With r2SCAN+rVV10, we obtain for the cesium silver chloride CsAg4Cl7 (space group Immm) a calculated electronic band gap of 0.0 eV.

Calculations on the lanthanum technetium aluminum boride LaTc2Al2B (space group P4/mmm) with r2SCAN yield a g(EF) of 0.54 per eV per atom.

Calculations on intermetallic La2Co3Sn (space group R-3m) with r2SCAN yield a mean net atomic charge of La from Bader analysis of 1.16 e, a mean net atomic charge of Co from Bader analysis of -0.50 e and a mean net atomic charge of Sn from Bader analysis of -0.83 e.

With r2SCAN+rVV10, we obtain for the strontium calcium zinc germanide Sr2CaZn2Ge2 (space group R-3m) an ε2^inter(0.5 eV) of 23, an ε2^inter(0.75 eV) of 18, an ε2^inter(1 eV) of 14, an ε2^inter(1.25 eV) of 14, an ε2^inter(1.5 eV) of 13 and an ε2^inter(2 eV) of 13.

Calculations on intermetallic Mg4Rh3Pd (space group I4/mmm) with r2SCAN (remark: metallic, and in good metals electrons carry most of the heat) yield a Pugh ratio (K/G) of 1.96, a compressional wave velocity of 5.37 km s⁻¹, a shear-wave speed cs of 2.96 km s⁻¹, an average sound velocity of 3.30 km s⁻¹, a Debye temperature of 399 K and a κL,min of 1.0 W/(m·K).

With HSE06, we obtain for intermetallic Zr2Pt2GaBi (space group I-42d) a calculated minimum direct energy gap of 1.25 eV, a calculated energy gap including spin-orbit interaction of 1.11 eV and a calculated lowest direct bandgap including spin-orbit interaction of 1.11 eV.

Calculations on intermetallic Ti4Nb4Mo (space group I4/mmm) with r2SCAN yield a V/N of 17 Å^3/atom.

With r2SCAN+U, we obtain for the rubidium neptunium bromide Rb2NpBr6 (space group P4/mnc) a convex hull distance ΔE_hull of 0.0 meV atom⁻¹ and a ρ of 4.39 g/cm³.

Calculations on intermetallic Zr2IrGa2 (space group P4/mbm) with r2SCAN yield a mean Zr Bader volume of 14.5 Å3, a mean Ir Bader volume of 25.1 Å3 and a mean Ga Bader volume of 16.7 Å3.

Calculations on the niobium copper silicide Nb4CuSi (space group P4/mcc) with r2SCAN yield a plasma energy ħω_p of 3.10 eV, a Fermi velocity vF (rms) of 2.64 ×10⁵ m/s, a ρλ of 14.7 ×10⁻¹⁶ Ω m², a minimum plasma frequency of 2.55 eV, a max. plasma freq. of 3.98 eV and a resistivity–mean free path product along the best axis of 9.24 ×10⁻¹⁶ Ω m².

With r2SCAN+rVV10, we obtain for Sn2SbSe (space group P4/mmm) an enthalpy of formation of -0.2 eV per atom.

Calculations on the cesium barium thulium chloride CsBaTmCl6 (space group P-31c) with r2SCAN+rVV10 yield an electron DOS effective mass of 0.52 m0, an effective density of states in the conduction band at 300 K of 9.3e+18 cm⁻³, a gap to the next-higher conduction band of 0.29 eV, a mh* of 14 m0, a mh* (DOS) of 20 m0 and an effective density of states for holes at T = 300 K of 2.3e+21 cm⁻³.

With r2SCAN, we obtain for intermetallic Mn5Pd4Pt (space group Pmmm) a g(EF) of 0.11 per eV per atom.

With r2SCAN, we obtain for the lithium actinium osmium oxide Li2Ac3OsO9 (space group P-3m1) a plasma energy ħω_p of 0.95 eV, a Fermi velocity vF (rms) of 1.28 ×10⁵ m/s, a ρλ of 74.9 ×10⁻¹⁶ Ω m², a minimum plasma frequency of 0.63 eV, a max. plasma freq. of 1.08 eV and a resistivity–mean free path product along the best axis of 59.5 ×10⁻¹⁶ Ω m².

Calculations on intermetallic LaRuPd2Al4 (space group R-3m) with r2SCAN yield a nearest-neighbour Ru–Al distance of 2.51 angstrom, a nearest-neighbour Pd–Al distance of 2.55 angstrom and a nearest-neighbour La–Al distance of 3.23 angstrom.

Calculations on intermetallic La4IrSn2 (space group C2/m) with r2SCAN yield a Fermi-level density of states g(EF) in the presence of SOC of 0.95 per eV per atom.

With HSE06, we obtain for the barium manganese oxide BaMn4O8 (space group I4/m) a largest sphere-integrated Mn moment magnitude of 3.08 μ_B.

Calculations on CoB (space group Pnma) with r2SCAN yield a Co-3d N(EF) per eV per Co atom of 0.20 and a B-2p N(EF) per eV per B atom of 0.026.

With r2SCAN, we obtain for intermetallic FeCoRuAl (space group F-43m) a mean Fe Bader volume of 10.5 Å3, a mean Co Bader volume of 13.6 Å3, a mean Ru Bader volume of 20.1 Å3 and a mean Al Bader volume of 5.5 Å3.

With r2SCAN+rVV10, we obtain for ReO2F3 (space group P21/c) a V/N of 13 Å^3/atom.

With r2SCAN, we obtain for the calcium titanium platinum silicide Ca2TiPt3Si4 (space group P-4m2) an ε2^inter(3 eV) of 7.6 and an ε2^inter(5 eV) of 7.7.

Calculations on the lanthanum copper tin antimonide LaCu2SnSb (space group P4/nmm) with r2SCAN yield a nearest-neighbour Cu–Sb distance of 2.53 angstrom, a nearest-neighbour Cu–Sn distance of 2.66 angstrom and a nearest-neighbour La–Sb distance of 3.39 angstrom.

With r2SCAN shifted to the HSE06 gap, we obtain for Ag2Nb4O7(SeO3)4 (space group P-1) a n∞ of 2.06, a high-frequency relative permittivity of 4.22, a refractive index n (λ = 589 nm) of 2.12, a zero-frequency electronic birefringence Δn(0) of 0.064, a refractive-index anisotropy at 589 nm of 0.069 and an Abbe number of 22.

Calculations on Ni2O(PO4) (space group I41/amd) with r2SCAN+U yield a V/N of 10 Å^3/atom.

Calculations on La2CrVS6 (space group P21/c) with HSE06 yield a calculated minimum direct energy gap of 1.77 eV.

Calculations on Ca2Sc4P3O2 (space group I4/mmm) with r2SCAN yield a 450 nm reflectance of 23 %, a 550 nm reflectance of 17 %, a 633 nm reflectance of 21 % and a 650 nm reflectance of 24 %.

Calculations on Ba3GeO5 (space group R3m) with r2SCAN yield an electron effective mass m* of 0.47 m0.

Calculations on Cu3Zn(P2O7)2 (space group P21/c) with r2SCAN shifted to the HSE06 gap yield a n∞ of 1.72, a high-frequency relative permittivity of 2.95, a refractive index n (λ = 589 nm) of 1.74, a zero-frequency electronic birefringence Δn(0) of 0.056, a refractive-index anisotropy at 589 nm of 0.062 and an Abbe number of 41.

Calculations on the magnesium palladium antimonide MgPd14Sb (space group P4/mmm) with r2SCAN yield a V/N of 15 Å^3/atom.

Calculations on the silver manganese indium sulfide Ag2MnInS4 (space group I-4) with r2SCAN yield an enthalpy of formation of -0.6 eV per atom.

With r2SCAN, we obtain for the barium platinum tin silicide BaPtSnSi2 (space group I4mm) a V/N of 22 Å^3/atom.

Calculations on In2Ga2Ge (space group P4/mbm) with r2SCAN yield an enthalpy of formation of 0.2 eV per atom.